Simulation summary

| Compound | Case | Method | Remark | EB(C 1s) (adsorbate-free surface E_vac = 0, calibrated to one experimental line) [eV] |
|---|---|---|---|---|
| silanol-terminated SiO2 (α-cristobalite, (101) face) with 4.9 single ≡Si–OH sites per nm² | C atom (in C7H9O3Ru; bonded to H, O and 2 C; one of 2 alike) of the adsorbed product of the step O-Ru(EtCp)* + O3 → O-Ru(EtCpO3)* (earlier: Ru(EtCp)(dmpd) binds at O-H and loses dmpd as Hdmpd; dmpd = 2,4-dimethylpentadienyl), 0.61 nm⁻² coverage | HSE06 ΔSCF on r2SCAN+rVV10 geometries | its lab check passed, but had no case like this; the product may have lower forms | 292.10 |